Simulation summary

1. Mg6TiO8 (Fm-3m, No. 225), Ti-site Al, at the defect's most favorable μ limit: r²SCAN with HSE06 band edges (remark: further charges may be stable) ΔEf(q = 0) with the Fermi energy at the VBM 1.29 eV
2. ScGa3N4 (Cm), Mg on Sc's site, in the growth that favours it most: r²SCAN with HSE06 band edges (remark: further charges may be stable) ΔEf(q = +1) with the Fermi energy at the VBM 1.54 eV, ΔEf(q = 0) with the Fermi energy at the VBM 1.01 eV
3. Mg3MoN4 (Pmn21, No. 31), N-site O, 4b position, fractional coordinates 0.23, 0.68, 0.6, equilibrated with the material's decomposition products: r²SCAN with HSE06 band edges (remark: further charges may be stable) ΔEf(q = +1) with the Fermi energy at the VBM -1.01 eV
4. Ba4Nb2TeO12 (R3m, No. 160), Nb on the Te site, at the defect's most favorable μ limit: r²SCAN with HSE06 band edges ΔEf(q = -1) with the Fermi energy at the VBM 2.27 eV
5. CeHf3O8 (P-1, No. 2), Ce monovacancy, at the defect's most favorable μ limit: r²SCAN with HSE06 band edges ΔEf(q = +4) with the Fermi energy at the VBM 1.80 eV
6. Ba2DySbO6 (Fm-3m), Ba on Dy's site, in the growth that favours it most: r²SCAN with HSE06 band edges (remark: further charges may be stable) ΔEf(q = -1) with the Fermi energy at the VBM 3.22 eV
7. Zr3O3N2 (Cmcm, No. 63), O-site C, 4c site at fractional coordinates (0, 0.75, 0.25), growth optimized for forming this defect: r²SCAN with HSE06 band edges (remark: further charges may be stable) ΔEf(q = +2) with the Fermi energy at the VBM 0.04 eV
8. Lu3B5O12 (Pmna, No. 53), O-site C, 4g position, fractional coordinates 0.25, 0.66, 0.25, growth environment where the defect forms most readily: r²SCAN with HSE06 band edges (remark: further charges may be stable) ΔEf(q = +4) with the Fermi energy at the VBM -3.15 eV, ΔEf(q = +3) with the Fermi energy at the VBM -1.24 eV
9. pyrite-type tin dioxide, O-site Cl, at the defect's most favorable μ limit: r²SCAN with HSE06 band edges (remark: further charges may be stable) ΔEf(q = +1) with the Fermi energy at the VBM -0.22 eV
10. V2O5 (Cc), Nb on V's site, site 4a at 0.2 0.27 0.71, in the growth that favours it most: r²SCAN with HSE06 band edges ΔEf(q = 0) with the Fermi energy at the VBM 0.46 eV
11. Ca2LaNbO6 (Pc), La vacancy, in the growth that favours it most: r²SCAN with HSE06 band edges ΔEf(q = +3) with the Fermi energy at the VBM 1.47 eV
12. magnesium diselenite (Pbcn, No. 60), Mg-site vanadium, at the defect's most favorable μ limit: r²SCAN with HSE06 band edges ΔEf(q = +3) with the Fermi energy at the VBM -1.73 eV, ΔEf(q = +2) with the Fermi energy at the VBM -1.76 eV, ΔEf(q = +1) with the Fermi energy at the VBM -0.82 eV, ΔEf(q = 0) with the Fermi energy at the VBM 1.91 eV, ΔEf(q = -1) with the Fermi energy at the VBM 5.63 eV, ΔEf(q = -2) with the Fermi energy at the VBM 8.73 eV